Simulation summary

Within a collision-limit estimate on CCSD(T)//PBE0-D3(BJ), the gas-phase reaction TaCl4(NHMe) → TaCl4 + NHMe (remark: not checked against measurements) is found to have a log₁₀ of the upper-bound high-pressure-limit rate coefficient in s⁻¹ at 200 °C of -18.1, a log₁₀ of the upper-bound high-pressure-limit rate coefficient in s⁻¹ at 300 °C of -11.7 and a log₁₀ of the upper-bound high-pressure-limit rate coefficient in s⁻¹ at 400 °C of -7.2.
Within a collision-limit estimate on CCSD(T)//PBE0-D3(BJ), the gas-phase reaction TiCl3(dmae) → TiCl3 + dmae (dmae: 2-dimethylaminoethoxo) (remark: not checked against measurements) is found to have a log₁₀ of the upper-bound high-pressure-limit rate coefficient in s⁻¹ at 200 °C of -29.8, a log₁₀ of the upper-bound high-pressure-limit rate coefficient in s⁻¹ at 300 °C of -21.0 and a log₁₀ of the upper-bound high-pressure-limit rate coefficient in s⁻¹ at 400 °C of -14.8.
Within a collision-limit estimate on ωB97M(2)//PBE0-D3(BJ), the gas-phase reaction AgCl(py) → AgCl + pyridine (py: pyridine) (remark: not checked against measurements) is found to have a log₁₀ of the upper-bound high-pressure-limit rate coefficient in s⁻¹ at 200 °C of 2.3, a log₁₀ of the upper-bound high-pressure-limit rate coefficient in s⁻¹ at 300 °C of 5.0 and a log₁₀ of the upper-bound high-pressure-limit rate coefficient in s⁻¹ at 400 °C of 6.9.
the gas-phase reaction HfMe2 → HfMe + Me was studied in a collision-limit estimate on r2SCAN-D4//PBE0-D3(BJ) (remark: not checked against measurements; spin-orbit coupling is treated only roughly), where its log₁₀ of the upper-bound high-pressure-limit rate coefficient in s⁻¹ at 200 °C equals -15.8, its log₁₀ of the upper-bound high-pressure-limit rate coefficient in s⁻¹ at 300 °C equals -10.1 and its log₁₀ of the upper-bound high-pressure-limit rate coefficient in s⁻¹ at 400 °C equals -6.1.
the gas-phase reaction Y(triaz)3 → Y(triaz)2 + triaz (triaz: 1,3-diisopropyltriazenido) was studied in a collision-limit estimate on ωB97M-V//PBE0-D3(BJ) (remark: not checked against measurements; the functionals disagree widely), where its log₁₀ of the upper-bound high-pressure-limit rate coefficient in s⁻¹ at 200 °C equals -32.5, its log₁₀ of the upper-bound high-pressure-limit rate coefficient in s⁻¹ at 300 °C equals -22.6 and its log₁₀ of the upper-bound high-pressure-limit rate coefficient in s⁻¹ at 400 °C equals -15.7.
Within a collision-limit estimate on ωB97M(2)//PBE0-D3(BJ), the gas-phase reaction GaMe2(OEt) → GaMe2 + OEt (remark: not checked against measurements) is found to have a log₁₀ of the upper-bound high-pressure-limit rate coefficient in s⁻¹ at 200 °C of -25.2, a log₁₀ of the upper-bound high-pressure-limit rate coefficient in s⁻¹ at 300 °C of -17.4 and a log₁₀ of the upper-bound high-pressure-limit rate coefficient in s⁻¹ at 400 °C of -11.9.
Within a collision-limit estimate on PBE0-D3(BJ), the gas-phase reaction [Hf(OiPr)4]2 → 2 Hf(OiPr)4 (remark: not checked against measurements) is found to have a log₁₀ of the upper-bound high-pressure-limit rate coefficient in s⁻¹ at 200 °C of 8.6 and a log₁₀ of the upper-bound high-pressure-limit rate coefficient in s⁻¹ at 300 °C of 11.4.
the gas-phase reaction [ZrPh4]2 → 2 ZrPh4 was studied in a collision-limit estimate on r2SCAN-D4//PBE0-D3(BJ) (remark: not checked against measurements; at the collision or kT/h limit), where its log₁₀ of the upper-bound high-pressure-limit rate coefficient in s⁻¹ at 200 °C equals 13.0 and its log₁₀ of the upper-bound high-pressure-limit rate coefficient in s⁻¹ at 300 °C equals 13.1.
the gas-phase reaction [BaF2]2 → 2 BaF2 was studied in a collision-limit estimate on ωB97M(2)//PBE0-D3(BJ) (remark: not checked against measurements), where its log₁₀ of the upper-bound high-pressure-limit rate coefficient in s⁻¹ at 200 °C equals -8.0, its log₁₀ of the upper-bound high-pressure-limit rate coefficient in s⁻¹ at 300 °C equals -3.5 and its log₁₀ of the upper-bound high-pressure-limit rate coefficient in s⁻¹ at 400 °C equals -0.3.
the gas-phase reaction Ir(CO)3(NO) → Ir(CO)2(NO) + CO was studied in a collision-limit estimate on r2SCAN-D4//PBE0-D3(BJ) (remark: not checked against measurements), where its log₁₀ of the upper-bound high-pressure-limit rate coefficient in s⁻¹ at 200 °C equals 2.2, its log₁₀ of the upper-bound high-pressure-limit rate coefficient in s⁻¹ at 300 °C equals 5.1 and its log₁₀ of the upper-bound high-pressure-limit rate coefficient in s⁻¹ at 400 °C equals 7.0.
Within a collision-limit estimate on ωB97M-V//PBE0-D3(BJ), the gas-phase reaction NCl3 → NCl2 + Cl (remark: not checked against measurements) is found to have a log₁₀ of the upper-bound high-pressure-limit rate coefficient in s⁻¹ at 200 °C of 1.0, a log₁₀ of the upper-bound high-pressure-limit rate coefficient in s⁻¹ at 300 °C of 3.8 and a log₁₀ of the upper-bound high-pressure-limit rate coefficient in s⁻¹ at 400 °C of 5.8.
the gas-phase reaction Cr(iPr-fmd)3 → Cr(iPr-fmd)2 + iPr-fmd (iPr-fmd: N,N'-diisopropylformamidinato) was studied in a collision-limit estimate on PBE0-D3(BJ) (remark: not checked against measurements), where its log₁₀ of the upper-bound high-pressure-limit rate coefficient in s⁻¹ at 200 °C equals -6.2, its log₁₀ of the upper-bound high-pressure-limit rate coefficient in s⁻¹ at 300 °C equals -1.3 and its log₁₀ of the upper-bound high-pressure-limit rate coefficient in s⁻¹ at 400 °C equals 2.2.